monoclinic Co6PtPd (#8) | HSE06 | theoretical E_gap 0.00 eV
orthorhombic Mo2IrAg2Pt3 (#25) | optB86b-vdW | N(E) within ~0.2 eV of EF 0.960 states/eV per atom